formula; symmetry; system; method; result
MoVS3Se; Pm, #6; -; BEEF-vdW; DOS within ~0.2 eV of EF 0.528 states/eV per atom
germanium carbide (GeC); P3m1, #156; at 5 GPa; PET-OMat-S (machine-learned potential); volume 11.9 Å3/atom
Ti2Fe3Al; P4/mmm; +2% uniaxial strain along [001]; HSE06; DOS within ~0.2 eV of EF 0.344 states/eV per atom
GaGeTe3; P21/m; -; BEEF-vdW; DOS within ~0.2 eV of EF 0.402 states/eV per atom
AlInPSb; Pm, #6; -; r2SCAN; volume 27.2 Å3/atom
KTl3I4; Cmmm, #65; -; PBEsol; K0 16 GPa
CoAl2TeO8; Cmmm, #65; -; r2SCAN; formation energy -2.07 eV per atom
Zr3C4; Immm, #71; -; PBEsol; volume 11.9 Å3/atom
LiNbCoAl; F-43m; -; LDA; volume 12.5 Å3/atom
RbCrVCl6; P-31c; +1.5% biaxial strain in the (0001) plane, other dimensions held; HSE06; "mean distance to the closest neighbouring atom 2.495 Å; min. Cl–1NN distance 2.370 Å; longest center-to-vertex distance in the Cl coordination polyhedron 2.508 Å"
Cs2PbTe2; Ibam; -; HSE06; "lattice parameter a 8.456 Å; b-axis length 15.62 Å; c-axis lattice parameter 7.863 Å; calculated density 4.658 g/cm^3; mean distance to the closest neighbouring atom 3.437 Å"
ScSeCl7; P1, #1; on the lattice of AlSeCl7; r2SCAN+D3(BJ); "mean distance to the closest neighbouring atom 2.255 Å; mean Sc-site bond distance (CN = 4) 2.339 Å"